{"compound": "Sr2PtAl", "space_group": "R3m", "method": "DFT (PBEsol)", "remark": "without LO-TO splitting", "highest phonon wavenumber at q = 0 (without LO–TO splitting) [cm-1]": 305}
{"compound": "Y3MnAl3Si2", "space_group": "P-62m", "method": "DFT (PBEsol)", "remark": "not the ground state; without LO-TO splitting", "highest phonon wavenumber at q = 0 (without LO–TO splitting) [cm-1]": 312}
{"compound": "BaFeP", "space_group": "P4/nmm", "method": "DFT (PBEsol)", "remark": "without LO-TO splitting", "highest phonon wavenumber at q = 0 (without LO–TO splitting) [cm-1]": 411}
{"compound": "Pd5Se", "space_group": "C2/m", "method": "SevenNet-0 (machine-learned potential)", "remark": "without LO-TO splitting", "highest phonon wavenumber at q = 0 (without LO–TO splitting) [cm-1]": 208}
{"compound": "CrFeCoGa", "space_group": "F-43m", "method": "DFT (PBEsol)", "remark": "without LO-TO splitting", "highest phonon wavenumber at q = 0 (without LO–TO splitting) [cm-1]": 265}
{"compound": "ZrTaCSn", "space_group": "P-3m1", "method": "PET-OMAD-S (machine-learned potential)", "remark": "without LO-TO splitting", "highest phonon wavenumber at q = 0 (without LO–TO splitting) [cm-1]": 639}
{"compound": "CaYO4", "space_group": "Cm", "method": "MACE-MPA-0 (machine-learned potential)", "remark": "without LO-TO splitting", "highest phonon wavenumber at q = 0 (without LO–TO splitting) [cm-1]": 935}
{"compound": "Ir5Pt", "space_group": "Cmmm", "method": "MACE-MPA-0 (machine-learned potential)", "remark": "without LO-TO splitting", "highest phonon wavenumber at q = 0 (without LO–TO splitting) [cm-1]": 173}
{"compound": "WNi2", "space_group": "P6/mmm", "method": "DFT (PBEsol)", "remark": "without LO-TO splitting", "highest phonon wavenumber at q = 0 (without LO–TO splitting) [cm-1]": 329}
{"compound": "RhPtNi2", "space_group": "I-4m2", "method": "MACE-MPA-0 (machine-learned potential)", "remark": "without LO-TO splitting", "highest phonon wavenumber at q = 0 (without LO–TO splitting) [cm-1]": 212}
{"compound": "Cd2Hg3S2Te3", "space_group": "R3m", "method": "SevenNet-0 (machine-learned potential)", "remark": "without LO-TO splitting", "highest phonon wavenumber at q = 0 (without LO–TO splitting) [cm-1]": 253}
{"compound": "Y6PSe3S2", "space_group": "C2/m", "method": "PET-OMat-S (machine-learned potential)", "remark": "without LO-TO splitting", "highest phonon wavenumber at q = 0 (without LO–TO splitting) [cm-1]": 330}
{"compound": "Mo2SSe2Te", "space_group": "Cm", "method": "rVV10", "remark": "without LO-TO splitting", "highest phonon wavenumber at q = 0 (without LO–TO splitting) [cm-1]": 374}
{"compound": "Co2NiAg", "space_group": "P4mm", "method": "DFT (PBEsol)", "remark": "without LO-TO splitting", "highest phonon wavenumber at q = 0 (without LO–TO splitting) [cm-1]": 270}
{"compound": "In5P2AsSb2", "space_group": "Imm2", "method": "PET-OMat-S (machine-learned potential)", "remark": "without LO-TO splitting", "highest phonon wavenumber at q = 0 (without LO–TO splitting) [cm-1]": 299}
{"compound": "Ta7Mo", "space_group": "I4/mmm", "method": "EAM (force field)", "remark": "without LO-TO splitting", "highest phonon wavenumber at q = 0 (without LO–TO splitting) [cm-1]": 187}
{"compound": "KCrSeTe", "space_group": "R3m", "method": "DFT (PBEsol)", "remark": "without LO-TO splitting", "highest phonon wavenumber at q = 0 (without LO–TO splitting) [cm-1]": 241}
{"compound": "Ti3MoN2", "space_group": "C2/m", "method": "DFT (PBEsol)", "remark": "without LO-TO splitting", "highest phonon wavenumber at q = 0 (without LO–TO splitting) [cm-1]": 665}
{"compound": "Ni2AuAgSn4", "space_group": "C2/m", "method": "DFT (PBEsol)", "remark": "without LO-TO splitting", "highest phonon wavenumber at q = 0 (without LO–TO splitting) [cm-1]": 222}
{"compound": "Y2SbTe", "space_group": "P4/mmm", "method": "DFT (PBEsol)", "remark": "without LO-TO splitting", "highest phonon wavenumber at q = 0 (without LO–TO splitting) [cm-1]": 183}
{"compound": "Ta8Co", "space_group": "I4/mmm", "method": "EAM (force field)", "remark": "without LO-TO splitting", "highest phonon wavenumber at q = 0 (without LO–TO splitting) [cm-1]": 165}
{"compound": "SrRhCoAs2", "space_group": "I-4m2", "method": "DFT (PBEsol)", "remark": "without LO-TO splitting", "highest phonon wavenumber at q = 0 (without LO–TO splitting) [cm-1]": 275}
{"compound": "HgZn3Te4", "space_group": "Cm", "method": "MACE-MPA-0 (machine-learned potential)", "remark": "without LO-TO splitting", "highest phonon wavenumber at q = 0 (without LO–TO splitting) [cm-1]": 168}
{"compound": "MgTl2SiTe4", "space_group": "I-42m", "method": "PET-OMAD-S (machine-learned potential)", "remark": "without LO-TO splitting", "highest phonon wavenumber at q = 0 (without LO–TO splitting) [cm-1]": 329}